Computed values

amorphous SiO$_{2}$ (4.1 F nm⁻²), ligand transfer F* + HCOOH → HCOO* + HF, which hands HCOO to a top Si atom (originally bonded to 3 O and 1 F), in-plane supercell area: 1.45 nm2 | rev-vdW-DF2//r2SCAN+rVV10 (remark: r2SCAN+rVV10 missed its lab check on barriers; one patch of a glass that a learned potential made; the surface is metastable, as it has a lower form) | intrinsic activation energy (relative to the adsorbed reactant): 1.00 eV | transition state energy with respect to the separated reactants: 0.54 eV | energy barrier of the back reaction from the adsorbed products: 0.45 eV | max_(i<j) (E$_{j}$ − E$_{i}$) along the reaction path, including desorption: 1.01 eV